Computed values

Formula	Case	Functional	Remark	O 1s core ionization energy (relative to the vacuum level of the surface with no adsorbate, calibrated using one experimental peak) [eV]	E_B(O 1s) − E_B(substrate O 1s) [eV]	O 1s core-level shift excluding final-state screening, relative to the same line of the substrate [eV]	Core-hole screening contribution to the O 1s BE shift relative to the substrate signal [eV]
SiO2(101) (α-cristobalite, OSiMe3: 2.4 nm⁻², OH: 2.4 nm⁻²)	O atom (in C3H6O; bonded to C, and to Si of the surface) of reacted acetone (turned into C4H9O (with CH3 from the slab, on Si)), at a coverage of 0.61/nm²	r2SCAN ΔSCF on r2SCAN+rVV10 geometries	its lab check passed, but had no case like this; one of several forms of this termination; other products may be lower	536.27	-0.99	-0.76	-0.23